Computed values

Within PBEsol on HSE06 geometries, Cu on Ti's site in rutile TiO2 (P42/mnm) (charge -1, spin 1, about D2h symmetry, nucleus: Ti with 6 O at 1.90 to 1.99 Å, 2.92 Å from the atom with the most spin, mean of 2 alike) (remark: not checked against measurements) is found to have an e²qQ/h of ⁴⁷Ti of -16.8 MHz.

Within hybrid DFT (HSE06), the Ti_Hf–Va_O complex in monoclinic HfO2 (P21/c, No. 14) (charge -2, spin 1, on the O site with 4 Hf at a mean 2.20 Å, about C1 symmetry, nucleus: Ti with 6 O at 2.13 to 2.29 Å, part of the defect and with the most spin) (remark: not checked against measurements; the sign means little, as η is near 1) is found to have an e²qQ/h of ⁴⁷Ti of 20.0 MHz and a quadrupole asymmetry parameter of 0.94.